Simulation summary

the surface reaction SiH(CH₃)₃_ads → Si(CH₃)₃_ads + H_ads on Mo(110) with 5.3 × 10¹⁴ cm⁻² of preadsorbed Br (1.12 nm² cell) was studied in harmonic transition-state theory on r2SCAN+rVV10//rev-vdW-DF2 (remark: the same calculation in rev-vdW-DF2 missed its lab check on clean surfaces' barriers; the layer rearranges into a higher form than its reference, and a lower one may exist; any barrier to entering the layer is left out; may be too fast, as any rise to the separated fragments isn't counted), where its log10 of the reaction probability per collision from the gas (300 °C, if the layer doesn't block it) equals -1.1.
the surface reaction CH₃CH(CH₃)OH_ads → CH₃C(CH₃)OH_ads + H_ads on Ru(0001) with 2.9 × 10¹⁴ cm⁻² of preadsorbed CH₂CHCH₂ (1.02 nm² cell) was studied in harmonic transition-state theory on r2SCAN+rVV10//rev-vdW-DF2 (remark: the same calculation in rev-vdW-DF2 missed its lab check on clean surfaces' barriers; any barrier to entering the layer is left out; may be too fast, as any rise to the separated fragments isn't counted), where its log10 of the reaction probability per collision from the gas (300 °C, if the layer doesn't block it) equals -4.6.